Computed values

substitutional Sc at a lattice site 2.3 Å below the stepped Ru(10-15) surface | rev-vdW-DF2 | signed vertical distance of Sc above the clean slab's top atoms -2.27 Å | Sc offset from the lattice site 0.03 Å | nearest Sc–Ru separation 2.58 Å | net charge on scandium (Bader partitioning) 1.35 e | maximum atomic displacement d_max in the host 0.14 Å
Rh(211) (stepped surface) with Sc on one top-plane Rh site | rev-vdW-DF2 | signed vertical distance of Sc above the clean slab's top atoms 0.19 Å | Sc offset from the lattice site 0.27 Å | nearest Sc–Rh separation 2.63 Å | net charge on scandium (Bader partitioning) 1.41 e | maximum atomic displacement d_max in the host 0.07 Å